DFT results

MoZr₂O₆ (C2/m); r2SCAN; largest atomic spin magnetic moment 1.740 μ_B
dihafnium nitride (Pnnm), (001) surface, 9.6 Å thick; optB88-vdW; mean density of states in a window of roughly ±0.2 eV centred on E_F 0.651 states/eV per atom